DFT results

* an isolated pair of neutral Os and Tl atoms, lowest electronic state found, relative to the separate atoms: scalar-relativistic PBE0 (remark: not checked against measurements; lacks spin-orbit coupling, which matters here) energy relative to the separated atoms at R = 2 Å 2.951 eV, energy relative to the separated atoms at R = 2.2 Å -0.324 eV, energy relative to the separated atoms at R = 2.4 Å -1.712 eV
* a Si vacancy with added H near the interface of Si2N2O on Si(001), 3.5 Å into the Si from interface 1: HISS (remark: one site in one model; not checked against measurements) binding energy of H relative to a free H atom (positive if bound), charge state -2 before and after binding 3.34 eV